Calculated properties

r2SCAN gives a neutral Rh vacancy in Mg6Ni13Rh3Si7 (R3m) a change in net spin moment caused by a single vacancy of 0.00 μ_B. r²SCAN+U gives a neutral Ni vacancy in MgNi2O3 (Immm) a change in net spin moment caused by a single vacancy of 0.00 μ_B. r2SCAN predicts that a neutral vacancy on the oxygen sublattice in hexagonal PbBe3O4 (P-62c, #190) has a change in net spin moment caused by a single vacancy of 0.00 μ_B. r2SCAN gives a neutral vacancy on the bismuth sublattice in monoclinic Bi2O2(SO4) (C2/c, #15) a change in net spin moment caused by a single vacancy of 1 μ_B. r2SCAN predicts that a neutral vacancy on the iron sublattice in orthorhombic Fe2CoNiPt2 (Fdd2, #43) has a change in net spin moment caused by a single vacancy of -2.8 μ_B. r2SCAN predicts that a neutral vacancy on the nitrogen sublattice in monoclinic Hf4ON (P21/c, #14) has a change in net spin moment caused by a single vacancy of 0.00 μ_B. r2SCAN gives a neutral vacancy on the oxygen sublattice in La2Ti2O7 pyrochlore a change in net spin moment caused by a single vacancy of 0.00 μ_B. r2SCAN predicts that a neutral Se vacancy in Tm2GaSiSe4 (P-3m1) (remark: 4f moments left out) has a change in net spin moment caused by a single vacancy of 0.00 μ_B. r2SCAN gives a neutral vacancy on the oxygen sublattice in β-Li2TiO3 a change in net spin moment caused by a single vacancy of 0.00 μ_B. r2SCAN gives a neutral vacancy on the oxygen sublattice in monoclinic KNa11BiNb3O16 (C2, #5) a change in net spin moment caused by a single vacancy of 0.00 μ_B. r2SCAN gives a neutral vacancy on the nitrogen sublattice in monoclinic Y6N5F (C2/m, #12) a change in net spin moment caused by a single vacancy of 0.00 μ_B. r2SCAN gives a neutral N vacancy in MgB2N2 (R-3m) a change in net spin moment caused by a single vacancy of 1 μ_B. r2SCAN gives a neutral vacancy on the iron sublattice in tetragonal MnFe3Al4 (I4/mmm, #139) a change in net spin moment caused by a single vacancy of -3.01 μ_B. r²SCAN+rVV10 predicts that a neutral vacancy on the tin sublattice in orthorhombic IrSnAs (Pmn21, #31) has a change in net spin moment caused by a single vacancy of 0.00 μ_B. r2SCAN gives a neutral vacancy on the indium sublattice in monoclinic ordered Na6MgIn4GeSe2.5S9.5 (Pm, #6) a change in net spin moment caused by a single vacancy of 0.00 μ_B. PBEsol gives a neutral vacancy on the oxygen sublattice in rhombohedral AgNbO3 (R3c, #161) a change in net spin moment caused by a single vacancy of 0.00 μ_B. r2SCAN gives a neutral vacancy on the oxygen sublattice in trigonal Ag2CrO2 (P-3m1, #164) a change in net spin moment caused by a single vacancy of 1.67 μ_B. r2SCAN gives a neutral N vacancy in Mn5FeCr6N12 (P4/mmm) a change in net spin moment caused by a single vacancy of 0.36 μ_B. r2SCAN gives a neutral vacancy on the erbium sublattice in orthorhombic Er2RhSi3 (Fddd, #70) (remark: 4f moments left out) a change in net spin moment caused by a single vacancy of 0.00 μ_B. r2SCAN predicts that a neutral O vacancy in MnNb3O6 (P6322) has a change in net spin moment caused by a single vacancy of -0.85 μ_B. r2SCAN predicts that a neutral vacancy on the carbon sublattice in orthorhombic TaW4C5 (Amm2, #38) has a change in net spin moment caused by a single vacancy of 0.00 μ_B. r²SCAN+rVV10 gives a neutral vacancy on the tellurium sublattice in triclinic Sr8Bi3SbTe2 (P1, #1) a change in net spin moment caused by a single vacancy of 0.00 μ_B. HSE06 predicts that a neutral vacancy on the selenium sublattice in orthorhombic Li4AgGaAs2Se (Cccm, #66) has a change in net spin moment caused by a single vacancy of 0.00 μ_B. r2SCAN gives a neutral Ti vacancy in Ti3Ru5B2 (P4/mbm) a change in net spin moment caused by a single vacancy of 0.00 μ_B. r²SCAN+rVV10 predicts that a neutral vacancy on the cesium sublattice in cubic Cs9SbTe3 (Pm-3m, #221) has a change in net spin moment caused by a single vacancy of 0.51 μ_B. r2SCAN predicts that a neutral Ga vacancy in AuGaO2 (I-4m2) has a change in net spin moment caused by a single vacancy of 0.00 μ_B. r2SCAN gives a neutral vacancy on the oxygen sublattice in tetragonal La8Sc3Al4HfO24 (P4/m, #83) a change in net spin moment caused by a single vacancy of 1.03 μ_B. r2SCAN gives a neutral vacancy on the neodymium sublattice in monoclinic SrNd2Os3Si9 (Cm, #8) (remark: 4f moments left out) a change in net spin moment caused by a single vacancy of 0.00 μ_B. r²SCAN+rVV10 predicts that a neutral vacancy on the oxygen sublattice in orthorhombic Ba2AuO3 (Immm, #71) has a change in net spin moment caused by a single vacancy of 0.00 μ_B. r2SCAN gives a neutral vacancy on the scandium sublattice in orthorhombic ScAsS (Pnma, #62) a change in net spin moment caused by a single vacancy of 0.00 μ_B. r2SCAN gives a neutral O vacancy in Ba2SrLaRu2Nb2O12 (P42/nnm) a change in net spin moment caused by a single vacancy of 0.00 μ_B. r2SCAN predicts that a neutral vacancy on the aluminum sublattice in MoAlB MAB phase has a change in net spin moment caused by a single vacancy of 0.00 μ_B.